First-principles data

Crystal; Space group; Theory; Result
AgGa₅Al₂; #1; r2SCAN meta-GGA; "number of 3p electrons per aluminum atom in filled states 1.9; aluminum 3p band centre (filled states only, Fermi level at zero) -4.46 eV"
In₂(C₂O₄)(SeO₃)₂·4H₂O; #2; r2SCAN+rVV10; "number of 2p electrons per carbon atom in filled states 1.9; band center ε_2p − E_VBM of occupied C states -6.44 eV; number of 4p electrons per selenium atom in filled states 2.1; band center ε_4p − E_VBM of occupied Se states -4.55 eV; number of 2p electrons per oxygen atom in filled states 4.8; band center ε_2p − E_VBM of occupied O states -3.16 eV"